With r²SCAN, we obtain for one carbon atom introduced into the amorphous W₄N structure (average over simulation cells, zero-point energy not included) (remark: not checked against measurements; the glass itself settled at a site, which makes this unsure; a cell of the glass isn't fully settled; a most stable site has a host atom moved to another place, and a lower one may have been missed; a learned potential made the glass) a solution energy at the most stable site (per atom, from diamond) of -0.84 eV.
With r²SCAN-D4/SMD//B3LYP-D4, we obtain for acidic Zr–O hydrolysis (cluster: ZrF₃-OZr(OH)₃, model for: ZrO₂, etchant: aq. H₃O⁺) (hydrolysis reaction, 3 additional explicit waters, etchant concentration 1 mol/L) (remark: this method missed its lab check; the metal has fewer neighbors than in many solids, so may react far more easily than its film; the metal may hold too few waters; ωB97M-V's barriers on metals are below measured ones; forms with a further bridge, which can be much lower, were left out) a Gibbs energy barrier at 25 °C (largest rise from the reactants or any minimum reached first) of 56.4 kJ/mol and a log10 of the Eyring rate per bond in s⁻¹ (25 °C, 1 mol/L of etchant) of 2.9.